Simulation summary

- Tl₄HgTe₃ (space group Ibam): r²SCAN+rVV10 shear modulus 11 GPa, Young's modulus 28 GPa
- Pd₂InBi₂ (space group P4/mmm): r²SCAN shear modulus 18 GPa, Young's modulus 48 GPa